Simulation summary

According to DFT-HSE06, a defect pair of nitrogen-site carbon and a nitrogen vacancy (CN–VN) in c-boron nitride (spin-1/2 center with charge +1, near-Cs symmetry) has a combined contribution of all boron atoms to the net spin magnetisation of 0.81 electrons, a combined contribution of all carbon atoms to the net spin magnetisation of 0.03 electrons and a combined contribution of all nitrogen atoms to the net spin magnetisation of 0.16 electrons.